DFT results

| Compound | Symmetry | Case | Method | Remark | Result |
|---|---|---|---|---|---|
| amorphous Ta3N5 | - | reaction Ta-N + H2O → Ta-OH + H-N of one molecule with one Ta-N bond, at one 2.06 Å bond picked for a low transition state, with the attacked Ta bonded to 6 N, and the leaving N to 3 Ta at angles of 103° and 119° to the bond, at the transition state | r2SCAN+rVV10 | a learned potential made the glass; other bonds change too; the attacked bond doesn't fully break | imaginary-mode wavenumber with the rest of the host held rigid 594 1/cm; distance between the attacked Ta and the leaving N 2.28 angstrom; d(Ta–O) between the attacked atom and the O from the molecule 2.45 angstrom; distance between the O of the molecule and the transferred H 1.15 angstrom; internuclear distance r from the migrating H to the leaving-group N 1.36 angstrom |
| the reaction cyclo[C(C)CCHCHCHCH]* → CCHCHCHCHCC* on Ru(10-15) | - | - | r2SCAN+rVV10//rev-vdW-DF2 | the same calculation in rev-vdW-DF2 missed its lab check | reaction barrier measured from the adsorbed reactant 0.84 eV |
| chlorinated (-111)-oriented slab of monoclinic HfO2 with 9.2 × 10¹⁴ chlorine atoms per cm² | - | reaction Hf(tfac)2* + 2 Cl* → Hf vacancy + HfCl2(tfac)2(g) (tfac = trifluoroacetylacetonate) at a top Hf atom (originally bonded to 4 O and 3 Cl), 1.31 nm² cell | RPBE//r2SCAN+rVV10 | not checked against measurements; includes the strain of a crowded layer; may include a rearrangement of the surface | etch product desorption energy -1.52 eV |
| pseudomorphic W/Rh(110) | - | - | r2SCAN+rVV10 | - | biaxial misfit strain relative to fcc (110) at equal atomic volume (tensile positive) -4.9 % |
| reaction Ru(EtCp)* → Ru(cyclo[C(CHCH3)CHCHCHCH])* + H* on Al-terminated RuAl(100) | - | - | rev-vdW-DF2 | - | transition-state C–H bond length for the bond being broken 1.89 angstrom; imaginary frequency of the transition state (magnitude, rigid slab) 431 1/cm; net charge on the adsorbate at the saddle point (Bader partitioning) -2.29 e; ZPE(TS) − ZPE(reactant state) -0.19 eV |
| bixbyite In2O3 | Ia-3 | S on O's site, net spin 0 μB at charge +2 and 1 μB at charge +1 | HISS | a lower electronic state was found; one charge is never the lowest (negative U); such values missed their lab check | ΔE_rel at q = +2, initial geometry q = +1 2.81 eV; Huang–Rhys factor in charge state +2, starting from the geometry of charge state +1 57; ħω_eff, charge state q = +2, along the +2/+1 configuration coordinate 48 meV; ħω_eff, charge state q = +1, along the +2/+1 configuration coordinate 25 meV |
| H_i in amorphous Ga2O3 | - | 180-atom sample no. 4 | HSE06 + transition-state theory with r2SCAN prefactors | a learned potential made the glass; the activation energy is too high, to judge by measurements | activation energy for defect diffusion (charge +1, 100–400 °C) 1.10 eV; log10 of the Arrhenius prefactor of the diffusivity in cm²/s for charge +1 between 100 and 400 °C -2.3 |
| surface reaction CH3C(C)NCHCHN_ads → CH3CC_ads + NCHCHN_ads at the Al/Ni-terminated (110) surface of NiAl | - | - | r2SCAN+rVV10//rev-vdW-DF2 | not checked against measurements | reaction energy relative to isolated adsorbed species, without coadsorbate interactions 0.12 eV |
| non-crystalline Al2O3 with 7.2 surface OH groups per square nanometer | - | bis(ethylcyclopentadienyl)ruthenium adsorbed on a full inhibitor layer of acetylacetone (enol) (bound by Hacac + OH* → C5H7O2* + H2O; 3.6 per nm²), 1.11 nm² cell | rev-vdW-DF2//r2SCAN+rVV10 | not checked against measurements; crowded by its periodic images; one patch of a glass that a learned potential made; the slab has a lower form | molecular adsorption energy (negative if bound) -0.66 eV |
| monoclinic ordered Ga0.125Al0.875N | Cm | P-on-Al substitution (P_{Al}), an ordered alloy, on the 4b site with 4 N neighbours at a mean 1.89 Å | r²SCAN | - | r_min(P–N), charge state q = +2 1.68 angstrom; P off-site displacement, q = +2 0.01 angstrom; r_min(P–N), charge state q = 0 1.76 angstrom; P off-site displacement, q = 0 0.09 angstrom; r_min(P–N), charge state q = -2 1.82 angstrom; P off-site displacement, q = -2 0.60 angstrom |
| adsorbed BHI2 on Mo(110) | - | - | rev-vdW-DF2 | this method missed its lab check; some starts fell apart, so it may be short-lived | adsorption energy E_ads (negative = bound) -1.40 eV; formation energy referenced to gas-phase HI, BH3 and H2 -2.67 eV |
| amorphous In-Ga-Zn oxide (In:Ga:Zn = 3:1:2) | - | O atom (bonded to 3 In at 2.02 to 2.14 Å), defect-free, quenched sample 4 | HSE06 on r2SCAN geometries | such values missed their lab check; a learned potential made the glass | NQCC C_Q for ¹⁷O 6.11 MHz |
| transfer of one hydrogen atom from adsorbed Mo(NH3)Cl2 to the Mo/N-terminated β-Mo2N(001) surface to leave adsorbed Mo(NH2)Cl2 | - | - | r2SCAN+rVV10//rev-vdW-DF2 | the same calculation in rev-vdW-DF2 missed its lab check; a much lower path may exist | reaction barrier measured from the adsorbed reactant 1.38 eV |
| bare W(110) | - | reaction Hf(NMe2)4 → C8H23HfN4* + H* (by C-H scission; Hf(NMe2)4 = tetrakis(dimethylamido)hafnium) at a full inhibitor layer of thiophene (bound by thiophene → C4H4S*; 2.7 per nm²), less one molecule per cell,, 1.48 nm² cell, gas at 10 Pa | transition-state theory on r2SCAN+rVV10 | not checked against measurements; with estimated vibrations | Arrhenius activation energy of the reaction from the adsorbed state at 250 °C 0.47 eV; log10 of the prefactor of the reaction from the adsorbed state in s⁻¹ at 250 °C 8.5; base-10 logarithm of the unimolecular rate constant from the adsorbed state in s⁻¹ at 250 °C 4.0; log10 of the reverse rate constant in s⁻¹ at 250 °C 1.6; decadic logarithm of the reaction probability per incident molecule at 250 °C -5.4 |
| clean GaN(10-10) surface | - | reaction Be (adatom) + Ga (top layer) → Be (top layer) + Ga (adatom) (an adatom's exchange into the top layer), 1.32 nm² cell | r2SCAN+rVV10 | - | ZPVE correction to the activation barrier -0.03 eV; ΔE_ZPE of the reaction 0.01 eV |
| alpha-quartz SiO2 | - | Zn in an interstitial position (Zn_{i}) | r2SCAN with HSE06 band edges | a lower state may be missing; the host's gap may be too narrow; the carriers probably lie mostly on the host's atoms | (0/2-) charge transition level above the VBM 6.97 eV; (0/2-) charge transition level below the CBM 0.82 eV |
| the aqueous cleavage of the Si-O bond of SiH(OH)2-OSiH3 (a cluster model of hydrogen silsesquioxane) by HF with H3O⁺ | - | 3 further explicit waters, etchant at 1 mol/L, its parts already together, associative path | ωB97M-V/SMD//B3LYP-D4 | this method missed its lab check; the change with temperature is unreliable | ΔG‡ at 80 °C (maximum rise in G from the reactants or any prior minimum) 69.5 kJ/mol; log₁₀(k_TST/s⁻¹) per bond (80 °C, [preassociated etchant] = 1 M) 2.6 |
| the gas-phase dissociation dioxane → C4H7O2 (SMILES [CH]1COCCO1) + H | - | parent molecule: 1,4-dioxane | CCSD(T)//ωB97X-D3(BJ) | not checked against measurements | energy required to break the bond at T = 0 K 4.12 eV |
| LaRh3Si2 | P6/mmm | r2SCAN structure | GGA-PBEsol | - | ballistic conductance per unit area across the (0001) plane 0.689 ×10¹⁵ S/m²; ballistic conductance per unit area across the (10-10) plane 0.241 ×10¹⁵ S/m²; ballistic conductance per unit area across the (11-20) plane 0.242 ×10¹⁵ S/m²; ballistic conductance per unit area across the (10-11) plane 0.584 ×10¹⁵ S/m² |
| C54 TiSi2 | Fddd | with a the shortest axis and c the longest | RPBE | not checked against measurements | EPC constant λ 0.295; a-axis transport EPC constant 0.299; λtr along the b axis 0.325; c-axis transport electron–phonon coupling constant 0.294; Allen-Dynes logarithmic average phonon frequency 29.2 meV |
| underdense amorphous InGaZnO4 of density 4.75 g/cm³ | - | O atom (bonded to 1 In and 2 Ga; 2.17 Å from the defect) at interstitial H (charge -1; as a hydroxyl; nearest metals In at 2.7 Å, In at 2.8 Å, In at 2.8 Å, Ga at 2.8 Å and Ga at 2.9 Å) | r²SCAN | such values missed their lab check; a learned potential made the glass; it may ionize in a larger cell; metals trap two of the electrons, and in HSE06 such forms are almost never as stable as charge +1; includes a lasting rearrangement of the glass | NQCC C_Q for ¹⁷O 5.57 MHz; EFG asymmetry parameter η 0.24 |
| elementary step *NiCl → *Ni + *Cl on Ni(111) | - | - | harmonic transition-state theory on optB88-vdW//rev-vdW-DF2 | the same calculation in rev-vdW-DF2 missed its lab check on barriers | 200 °C forward rate constant, log10(k/s⁻¹) 9.5; 300 °C forward rate constant, log10(k/s⁻¹) 10.0; 400 °C forward rate constant, log10(k/s⁻¹) 10.4; log10 of the reverse reaction rate per site in s⁻¹ at unit coverages and 300 °C 10.8 |
| an O vacancy near the interface of amorphous Al2O3 on amorphous InGaZnO4 | - | 2.0 Å into the amorphous Al2O3 from interface 2, at a site bonded to 2 Al | HSE | one site in one model; this method missed its lab check | Fermi contact coupling of 27Al at the atom carrying the most spin, charge state +1 509.5 MHz |
| free-standing (111) slab of monoclinic (P21/c) ZrO2 with 5 cation layers | - | at -3% biaxial strain, bare | PBEsol in Quantum ESPRESSO on r2SCAN+rVV10 geometries | not checked against measurements | surface energy (mean of both faces, relative to the equally strained crystal) 1.20 J/m² |